Computed values

crystal; symmetry; functional; formation energy [eV/atom]
AuRu4Sc5; P4/mmm, No. 123; r2SCAN meta-GGA; -0.68
Ta3VW6; P21/m, No. 11; r2SCAN meta-GGA; -0.08
Co4Ge2Sc; P42/mnm, No. 136; r2SCAN meta-GGA; -0.29
AgF5Rb4; I4, No. 79; r2SCAN meta-GGA; -2.50
Nb2PdPt9; P4/mmm; r2SCAN meta-GGA; -0.53
Nb2Ta5; I4/mmm, No. 139; r2SCAN meta-GGA; 0.00
LaCuGa11; C2/m; r2SCAN meta-GGA; -0.12
Ag6Pd5Pt; Immm, No. 71; r2SCAN meta-GGA; -0.05
Fe3H6O14RbSe2; R-3m, No. 166; r2SCAN+U; -1.30
AlNi2Sc8; C2/m, No. 12; r2SCAN meta-GGA; -0.23
C20H36N4O10; P-1, No. 2; r2SCAN+rVV10; -0.45
BaLa3Ru; C2/m, No. 12; r2SCAN meta-GGA; -0.14
VRh3Ge2; Imma; r2SCAN meta-GGA; -0.47
AgBr6Mg2Na; C2/c, No. 15; r2SCAN+rVV10; -1.40
InMgSc; P-62m, No. 189; r2SCAN meta-GGA; -0.37
Ga4Pt2Sc3; C2/m, No. 12; r2SCAN meta-GGA; -0.99
Fe3Ta5; P63/mcm, No. 193; r2SCAN meta-GGA; 0.09
MgPSn; C2/m, No. 12; r2SCAN+rVV10; -0.38
Ag2F6Pd; P42/mnm, No. 136; r2SCAN meta-GGA; -1.44
HgIn2Se3; C2/m, No. 12; r2SCAN+rVV10; -0.51
Ba2PaVO6; Fm-3m; r2SCAN meta-GGA; -3.35
Cl4Cs2I2Pu; C2/m, No. 12; r2SCAN+U; -1.99
CoGa2O6Ti; R3, No. 146; r2SCAN+U; -2.30
C20H22Ag2F12O4S4; P-1, No. 2; r2SCAN+rVV10; -0.60